Computed values

formula & symmetry & case & theory & remark & result \\
\hline
the gas-phase reaction NbCp(CO)4 → NbCp(CO)3 + CO & - & - & a collision-limit estimate on ωB97M(2)//PBE0-D3(BJ) with Lindemann falloff & not checked against measurements; a ground state's spin is unsure; the products need a change of spin & decadic logarithm of the maximum rate coefficient in s⁻¹ at 300 °C in 100 Pa of N$_{2}$ 2.9 \\
gaseous B(O)Me & - & name: methyloxoboron & ωB97M-V without VV10//ωB97X-D3(BJ) & - & electric dipole moment 3.75 D \\
polar orthorhombic (Pca21) Hf$_{0.5}$Zr$_{0.5}$O$_{2}$ with Al on 3.12% of the cation sites and F on 1.56% of the anion sites & - & fully relaxed, one Zr$_{16}$Hf$_{15}$AlO$_{63}$F SQS, uniform switching through the tetragonal P4_2/nmc structure & DFT (LDA) & not checked against measurements & barrier height for polarization switching 49.3 meV per formula unit; E$_{reversed}$ − E$_{initial}$ (dopants fixed in place) 9.0 meV per formula unit; P$_{sp}$ (half the switching charge along c) 53.4 μC/cm2 \\
single Ir atom on free-standing monolayer 1H-WSe$_{2}$ with a single W vacancy & - & - & HSE06+rVV10 on r2SCAN+rVV10 geometries & the same calculation in r2SCAN+rVV10 missed its lab check & −ΔE$_{ads}$ at the most stable site, relative to the free atom 10.34 eV; relative energy of the permeation transition state (reference: isolated atom) -5.23 eV; most favourable site energy, adatom on the perfect sheet taken as zero -7.84 eV; saddle-point energy for permeation through the sheet, relative to an adatom on the pristine sheet -2.73 eV \\
anatase TiO$_{2}$ & - & Fe incorporated on the Ti sublattice, charge +1, spin 3/2, about D2d symmetry, nucleus: O with 3 Ti at 1.93 to 1.97 Å, 4.24 Å from the atom with the most spin, mean of 8 alike & r2SCAN on HSE06 geometries & a lower, rearranged state exists; in a test radical the isotropic part was over 25% off the all-electron value & ¹⁷O Fermi contact term -0.20 MHz; ¹⁷O dipolar hyperfine coupling T (A∥ = a$_{iso}$ + 2T) -0.26 MHz \\
the aqueous cleavage of the Y-O bond of YCl2(H2O)-OY(OH)2(H2O) (a cluster model of Y2O3) by HCl & - & 3 further explicit waters, etchant at 1 mol/L, its parts already together, a path on which the metal first binds the new group & ωB97M-V/SMD//B3LYP-D4 & this method missed its lab check; includes the metal's uptake of water; the metal may hold too few waters; forms with a further bridge, which can be much lower, were left out & G(product complex) − G(separated reactants) at 25 °C -89.1 kJ mol⁻¹ \\
[MoF$_{5}$(H$_{2}$O)]²⁻(aq) & - & quartet state, octahedral geometry & B3LYP-D4/C-PCM with no outer waters & - & highest vibrational wavenumber in the harmonic approximation 3808 cm^-1 \\
non-crystalline InGaZnO$_{4}$ formed by cooling at 270 kelvin per picosecond & - & Zn atom (bonded to 5 O; 2.72 Å from the defect) at interstitial H (charge -1; as a hydroxyl; nearest metals Zn at 2.5 Å, In at 2.5 Å, In at 2.7 Å, Zn at 2.7 Å and Zn at 2.8 Å) & HSE06 on r2SCAN geometries & such values missed their lab check; a learned potential made the glass; the structure isn't a minimum in HSE06; it may ionize in a larger cell; metals trap two of the electrons, and in HSE06 such forms are almost never as stable as charge +1; includes a lasting rearrangement of the glass & ⁶⁷Zn quadrupolar coupling constant C_Q -11.1 MHz \\
reaction of [Au(H$_{2}$O)$_{4}$]³⁺ with C$_{2}$H$_{4}$NO$_{2}$⁻ in water to give [Au(C$_{2}$H$_{5}$NO$_{2}$)(OH)(H$_{2}$O)$_{2}$]²⁺ and H$_{2}$O & - & ligand, in any protonation state: glycinate & ωB97M-V/C-PCM//B3LYP-D4 with no outer waters & the same calculation in ωB97M-V/SMD missed its lab check & log K for binding at 25 °C 60.7 \\
polar orthorhombic HfO$_{2}$ & Pca2$_{1}$, orthorhombic & interstitial Si atom, optimal growth conditions for doping, Si at 0 eV on a chemical-potential scale where the pure element is 0 & r2SCAN with HSE06 band edges & a lower state may be missing; not checked against measurements & defect formation energy at the valence band maximum (q = -3) 21.89 eV; defect formation energy at the valence band maximum (q = -4) 26.59 eV \\
4H-SiC & - & diffusion of interstitial F, path: the lowest for long-range travel within one plane, charge -1 & DFT (r2SCAN) & a rival form or path lies close; not checked against measurements & minimum eigenvalue of ΔP$_{ij}$ = P$_{ij}$(saddle) − ⟨P$_{ij}$(ground state)⟩, averaged over orientations, P being the elastic dipole tensor (positive for expansion) -3.0 eV; intermediate principal value of the saddle-point elastic dipole tensor relative to the orientation-averaged ground state (positive = expansive) -1.7 eV; highest principal value of the activation elastic dipole tensor (saddle point minus orientation-averaged ground state, positive for expansion) 25.4 eV \\
Al$_{2}$O$_{3}$(0001) (α phase, clean surface) & - & C atom (bonded to 3 H and N; one of 2 alike) of intact adsorbed HNMe2, adsorbate coverage of 0.73 per nm² & r2SCAN ΔSCF on r2SCAN+rVV10 geometries & not checked against measurements & core-level C 1s binding-energy shift (relative to C bonded to 3 H and N in gaseous HNMe2) 0.32 eV; initial-state part of the C 1s shift (relative to C bonded to 3 H and N in gaseous HNMe2) 1.27 eV; final-state (screening) part of the C 1s shift (relative to C bonded to 3 H and N in gaseous HNMe2) -0.95 eV \\
N on O's site in a stack of amorphous Al$_{2}$O$_{3}$ between TiN(001) electrodes with 5.2 more O per nm² & - & 1.9 Å from the outermost atomic plane of the electrode at interface 1, coordinated by 2 Al and 1 Ti, 8.6×10¹³ cm⁻² & DFT (r2SCAN) & one site in one model; only its sign was checked against measurements & electron barrier shift (positive for an increase in effective work function) 0.04 eV \\
gaseous SiHCl3 & - & name: trichlorosilane (TCS) & r2SCAN-D4//ωB97X-D3(BJ) & not checked against measurements & anion vertical electron detachment energy (VEDE) 2.72 eV \\
F-43m InAs containing 5.6×10²⁰ cm⁻³ of Si_As defects (3.12% of As sites) & - & ordered doping with neutral centers, lattice parameters constrained to undoped r2SCAN+rVV10 values, excluding spin-orbit coupling & DFT (r2SCAN) & not checked against measurements & VBM position above E$_{F}$ 0.173 eV; E$_{CBM}$ − E$_{F}$ 0.309 eV \\
amorphous Si$_{3}$N$_{4}$ with 4.3 NH$_{2}$ and 4.3 NH per 100 Å² of surface & - & reaction N-H* + CoCp2 → N-Co(C5H5)* + CpH (CoCp2 = bis(cyclopentadienyl)cobalt), 1.16 nm² periodic slab model & optB88-vdW//r2SCAN+rVV10 & not checked against measurements; its edge-sharing tetrahedra may be unusually reactive; its electronic state is in doubt; one patch of a glass that a learned potential made; the slab has a lower form & overall reaction energy, separated reactants to separated products 1.47 eV; product desorption energy 1.89 eV \\